DFT results

Task: estimate the PBEsol+D3 result for the cadmium zinc sulfide CdZn2S3 in No. 9 (under 8 GPa).
Answer: calculated band gap E_g 1.8 eV